DFT results

| Crystal | Space group | Case | Theory | Remark | Result |
|---|---|---|---|---|---|
| monoclinic zirconia | - | defect pair of Zr-site Si and Zr-site Nb, charge 0, spin 1/2, about C1 symmetry, nucleus: O with 1 Si at 1.68 Å, 2 Zr at 2.36 to 2.82 Å and 1 Nb at 2.51 Å, 2.51 Å from the atom with the most spin | r2SCAN on HSE06 geometries | in a test radical the isotropic part was over 25% off the all-electron value | isotropic ¹⁷O hyperfine coupling a -4.73 MHz; axial ¹⁷O hyperfine coupling b (A∥ = a + 2b) -1.51 MHz |
| h-boron nitride | P63/mmc | defect pair of B-site Si and N-site C, experimental lattice constants, q = 0 | r²SCAN | such values missed their lab check, which had only other elements | initial-state B 1s binding-energy shift from the perfect crystal (mean over 2 atoms 1.9 Å from the defect's centre) -0.95 eV; initial-state B 1s binding-energy shift from the perfect crystal (mean over 2 atoms 2.7 Å from the defect's centre) 0.25 eV; initial-state B 1s binding-energy shift from the perfect crystal (mean over 2 atoms 3.3 Å from the defect's centre) 0.35 eV; initial-state B 1s binding-energy shift from the perfect crystal (one atom 3.5 Å from the defect's centre) -0.12 eV |
| sublimation Fe2(C4H14NSi2)4(s) → Fe2(C4H14NSi2)4(g) (C4H14NSi2 has SMILES C[SiH](C)[N-][SiH](C)C) | - | molecular crystal, space group P-1, Z = 1 in the primitive cell | rev-vdW-DF2 | this method missed its lab check on differences between like compounds; the crystal's bond lengths may be wrong, to judge by measurements; this functional's sublimation energies depend on the pseudopotentials | sublimation enthalpy at 298 K 163.8 kJ/mol |
| TS2 (Si(GeH3)3-OH + HF, Si–O cleavage, SiGe cluster model, aq.) | - | 3 further explicit waters, etchant at 1 mol/L, associative path; at this point: Si-O breaks and 2 H transfers | ωB97M-V/SMD//B3LYP-D4 | - | Si-O Wiberg bond order (bond to the leaving group) 0.44; intrinsic atomic orbital charge on the central Si 0.74 e; intrinsic atomic orbital charge on the leaving O -0.84 e |
| indium gallium zinc oxide | R3m | O-site As, ordered structure, O site coordinated by 1 Ga and 3 Zn, neutral charge state, 1 unpaired electron | HSE06 (partly with r2SCAN force constants) + T-matrix | not checked against measurements; leaves out scattering by the defect's spin or reorientation; the real, disordered material conducts heat much less well | lowest resonant phonon-scattering frequency (sharp or broad, from the scattering phase shifts) 1.8 THz |
| reaction Ti(CH3)2(NH3)Cp2* → Ti(CH3)(NH3)Cp2* + CH3* on N/Ti-terminated TiN(100) | - | - | rev-vdW-DF2 | this method missed its lab check | activation barrier from the adsorbed reactant 0.60 eV |
| SH/H-terminated Ge(100)-(2×1) (one of each per dimer, all SH on the same side of the dimer row) | - | band of the torsion of SH bonded to Ge (one mode per cell) at the reacting site after the step S-H* + SiMe3(NMe2) → S-SiMe3* + HNMe2, 1.3 nm² surface cell | GGA-PBEsol | not checked against measurements; the product may have lower forms; rough, from few k-points | infrared intensity (per cell, summed over both in-plane directions) 18 km/mol |
| CuAu-I ordered InGaAs2 | P-4m2 | defect pair of an In monovacancy and As-site Te, chemically ordered alloy, most stable configuration at every charge state | r²SCAN | not checked against measurements | relaxation volume (charge -1, Fermi level at the valence band top) -15.8 Å³; relaxation volume (charge -1, Fermi level at the conduction band bottom) -31.2 Å³; slope of the formation energy with tensile biaxial strain in the (001) plane (charge -1, Fermi level at the valence band top) 157 meV/%; slope of the formation energy with tensile strain under uniaxial stress along [100] of the tetragonal cell (charge -1, Fermi level at the valence band top, minimum over orientations) 45 meV/%; slope of the formation energy with tensile strain under uniaxial stress along [100] of the tetragonal cell (charge -1, Fermi level at the valence band top, maximum over orientations) 110 meV/% |